DFT results

* gas-phase abstraction Ru(PhEt)(chd) + CH3 → Ru(cyclo[C(CHCH3)CHCHCHCHCH])(chd) + CH4, PhEt: ethylbenzene, chd: 1,3-cyclohexadiene: PBE0-D3(BJ)//ωB97X-D3(BJ) (remark: the same calculation in ωB97M-V missed its lab check on activation energies) activation enthalpy at 298 K (from separated reactants, doublet path) 24.4 kJ/mol
* gas-phase silylation MoH2Cp2 + SiH4 → MoH2(SiH3)Cp + CpH: PW6B95-D3(BJ)//ωB97X-D3(BJ) (remark: not checked against measurements; the saddle lies below the separated products; part of the path wasn't followed, so the barrier may be higher) activation enthalpy at 298 K (from separated reactants, singlet path) 170.0 kJ/mol
* gas-phase reaction GaMe2(vinyl) → GaHMe2 + C2H2: ωB97M(2)//PBE0-D3(BJ) (remark: not checked against measurements) activation enthalpy at 298 K (one step) 214.9 kJ/mol
* the gas-phase reaction Si(CH3)3(N(C(CH3)(NCH3))(CH3)) → CH3NC(CH3)NCH2 + SiH(CH3)3: RPBE//PBE0-D3(BJ) (remark: the same calculation in ωB97M-V missed its lab check on main-group barriers) activation enthalpy at 298 K (one step) 277.2 kJ/mol